* Fe₃Co₂Mn (P4/mmm, no. 123), on the lattice of Fe3Co2Pt: PBE mean nearest-neighbour distance 2.509 Å, mean bond length between the Mn site and its 12 nearest neighbours 2.678 Å
* IrCoNi₂Si₄ (Pm, no. 6), +1.2% biaxial strain in the (001) plane: GFN1-xTB (tight binding) (remark: doubtful: it relaxed to a cell whose proportions differ from the given one's by over 8%) energy difference ΔE with respect to the unstrained lattice 2.476 meV/atom, mean in-plane stress (negative in compression) 2.173 GPa
* Rh (Fm-3m): PBEsol volumetric mass density 12.63 g/cc, mean nearest-neighbour distance 2.675 Å, cell length a 3.783 Å, mean bond length between the Rh site and its 12 nearest neighbours 2.675 Å [measured: density = 12.4 g/cm³ (cubic), a = 3.804 Å (cF4)]
* NiCu (I4₁/amd, no. 141), +1.5% biaxial strain in the (001) plane: EAM (force field) cell volume per atom 11.7 A^3/atom
* Mn₂Al₂PbSi (P4mm, no. 99): LDA volumetric mass density 7.184 g/cc, mean nearest-neighbour distance 2.494 Å, cell length a 3.966 Å, unit-cell edge length c 5.867 Å, mean bond length between the Si site and its 9 nearest neighbours 2.636 Å
* BaSrRu2O6 (Amm2), -0.75% biaxial strain in the (100) plane: PBE cell volume per atom 12.9 A^3/atom
* ScBa2NbO6 (P4/mmm), +1.5% biaxial strain in the (001) plane: PBEsol strain along the (001) plane normal -0.882 %
* YReIr₂Si₂ (Cmmm, no. 65): LDA (remark: doubtful) density of states N(E) averaged over approximately E_F ± 0.2 eV 0.755 states/eV per atom